[r2SCAN shifted to the HSE06 gap] CaTiTeO6 (space group P312, trigonal): ordinary index no at 589 nm (E ⊥ c) = 2.04, index of refraction for c-polarized light (589 nm) = 1.89